{"compound": "CN surface species on a NiSi2(111) slab with silicon termination", "method": "rev-vdW-DF2", "Bader charge on the adsorbate (net) [e]": -0.84, "work function change upon adsorption at one adsorbate per 1.15 nm² [eV]": 0.77, "maximum harmonic vibrational wavenumber of the adsorbate [cm⁻¹]": 2162}
{"compound": "wurtzite GaN with Zn on 8.33% of the cation sites and Ta on 4.17% of the cation sites", "system": "stress-free, one quasi-random Ga42Zn4Ta2N48 cell, lowest unconstrained path found for polarization reversal in 48 formula units", "method": "r2SCAN+rVV10", "remark": "not checked against measurements", "energy barrier for polarization reversal [meV per formula unit]": 114.4}
{"compound": "gaseous TaF(NH2)⁺", "system": "triplet, cation of: amidofluorotantalum", "method": "ωB97M-V//ωB97X-D3(BJ)", "remark": "the singlet is spin-contaminated, so the true gap is probably about twice this; a ground state's spin is unsure", "singlet–triplet electronic energy gap (ES − ET) [eV]": 0.07}
{"compound": "the transition state of the gas-phase reaction Hf(CH3O)(MeCp)2(CH3) + Si(NH2)4 → Hf(NHSi(NH2)3)(MeCp)2(CH3) + CH3OH", "system": "singlet path; second reactant: a molecular model of an amino group; surface modeled: silicon nitride", "method": "ωB97X-D3(BJ)", "imaginary frequency magnitude [cm⁻¹]": 535, "q_Hirshfeld (first reactant fragment) [e]": 0.05}
{"compound": "gas-phase dissociative ionization e⁻ + SiHMeCl → SiMeCl + H⁺ + 2 e⁻", "method": "PBE0-D3(BJ)//ωB97X-D3(BJ)", "remark": "not checked against measurements", "thermodynamic threshold (T = 0 K) [eV]": 16.14}
{"compound": "amorphous InGaZnO4", "system": "O atom (bonded to 1 Ga and 2 Zn; 3.55 Å from the defect) at an O vacancy (charge +2; the missing O was bonded to 1 In, 1 Ga and 1 Zn; nearest metals In at 2.1 Å, Zn at 2.2 Å, Ga at 2.4 Å, Zn at 2.9 Å and Zn at 3.0 Å)", "method": "HSE06 on r2SCAN geometries", "remark": "such values missed their lab check; a learned potential made the glass", "electric quadrupole coupling constant C_Q of the O-17 nucleus [MHz]": 4.64}
{"compound": "TiO2 (rutile phase, 8-f.u. supercell, 1 Ti replaced with Hf)", "system": "(110) film clamped to the lattice of IrO2, space group Imm2, the ideal rutile cell's axes a ≤ b", "method": "r2SCAN+rVV10", "remark": "not checked against measurements; functionals give different space groups; for one orientation of the dopants", "cell parameter a [Å]": 4.507, "b [Å]": 4.507, "c [Å]": 3.161, "V/f.u. [Å3]": 32.10, "largest departure of a unit-cell angle from 90° [deg]": 0.3}
{"compound": "tBuOH adsorbed on bare Mo(110)", "system": "molecularly adsorbed at 0.89 per nm²", "method": "r2SCAN+rVV10", "remark": "this method missed its lab check", "E_ads (negative for stable adsorption) [eV]": -1.21}